First-principles data

## Ni2Al3 [P-3m1], P trapped at a vacancy of Ni, P next to 8 Al and 3 Ni
DFT (r2SCAN) results
closest P-Al contact: 2.49 Å
closest P-Ni contact: 2.66 Å
distance from P to the nearest ideal Ni lattice site (vacant): 0.03 Å